Computed values

Crystal  Theory  Remark  Thermochemical threshold energy at 0 K [eV]
gas-phase dissociative ionization e⁻ + CuCp(CO) → CuCp + CO⁺ + 2 e⁻  ωB97M-V//ωB97X-D3(BJ)  not checked against measurements  15.98
gas-phase dissociative ionization e⁻ + ZnMe(NSi2H6) → ZnMe⁺ + NSi2H6 + 2 e⁻  B2GP-PLYP-D3(BJ)//ωB97X-D3(BJ)  not checked against measurements  11.40